Computed values

| Crystal | Space group | Functional | Result |
|---|---|---|---|
| Sc-Ta-Fe-Al compound ScTaFe4Al2 | P4/mmm | r2SCAN meta-GGA | mean atomic volume 14.0 Å^3/atom |
| barium lanthanum nickel arsenide (Ba2La2NiAs4) | Ibam | r2SCAN meta-GGA | density 5.67 g cm⁻³; decomposition energy (negative if stable) 150 meV atom⁻¹; E_coh 4.38 eV/atom; D(E_F) 0.45 per eV per atom |
| YNbF6 | P-1 | r²SCAN+rVV10 | E_form -3.78 eV/atom |
| molybdenum cobalt palladium phosphide (MoCoPd3P5) | Pbca | r²SCAN+rVV10 | E_form -0.41 eV/atom |